First-principles data

r²SCAN gives Ta on Si sites of the (131) twin boundary in the C54 polymorph of TiSi2 (1.37 at./nm² of solute, a < b < c) (remark: not checked against measurements) a most-stable-site segregation energy, bulk TiSi2 same-site reference, negative when bound of -1.05 eV.